Computed values

Formula & Space group & Case & Theory & Result \\
\hline
CdBr$_{2}$ & R$\bar{3}$m & ultrathin sheet, 1L nanosheet & rVV10 & hole effective mass (harmonic mean over directions) 0.892 mₑ \\
BaMnIn$_{3}$ & Pm$\bar{3}$m & - & DFT (r2SCAN) & DOS near E$_{F}$ (about ±0.4 eV) 0.483 states/eV per atom; spin polarization ratio near the Fermi energy 17.45 %; arithmetic mean of the Voigt and Reuss shear moduli 25.29 GPa; modulus of elasticity (Hill average) 63.70 GPa; C11 120.9 GPa; C12 5.79 GPa \\